Computed values

PET-MAD-S 1.6+D3(BJ) (machine-learned potential) gives CaMgF4 (#109) a mixing energy relative to MgF2 and CaF2 in the P42/mnm structure of 37.92 meV atom⁻¹.